DFT results

WTiMo2S8 (Pmm2, #25) was studied in GFN1-xTB (tight binding) (remark: doubtful: it relaxed to a cell whose proportions differ from the given one's by over 8%), where its electronic DOS in a window of about ±0.4 eV centered on the Fermi energy equals 0.419 states/eV per atom. The point defect W(Mo) (q = 0) in TaW5Mo2 (I4/mmm, #139) (32-atom cell) was studied in r2SCAN meta-GGA, where its electronic DOS in a window of about ±0.4 eV centered on the Fermi energy equals 0.403 states/eV per atom.